First-principles data

When gallium replacing silicon paired with phosphorus replacing silicon in alpha-quartz SiO$_{2}$ (minimum-energy configuration at every charge state) is calculated with HSE06 (remark: not checked against measurements), the lowest eigenvalue of the elastic dipole tensor in charge state 0 (positive for lattice expansion) is -3.2 eV, the median of the three elastic dipole tensor eigenvalues for the defect with charge 0 (positive when the crystal tends to expand) is -0.7 eV and the largest principal value of the elastic dipole tensor in charge state 0 (positive for lattice expansion) is 3.9 eV. We ran HSE06 on scandium replacing aluminum in corundum (Al$_{2}$O$_{3}$) (minimum-energy configuration at every charge state) (remark: the supercell may bias an open shell's anisotropy; not checked against measurements) and found that its lowest principal value of the defect elastic dipole, q = -1, Fermi energy at the valence-band maximum (expansion positive) is 8.3 eV, its elastic dipole P$_{mid}$ (intermediate eigenvalue, positive for outward expansion of the crystal), charge -1, E$_{F}$ = VBM is 21.3 eV and its highest elastic dipole principal value for the defect with charge -1, Fermi level at the top of the valence band (expansion positive) is 22.8 eV.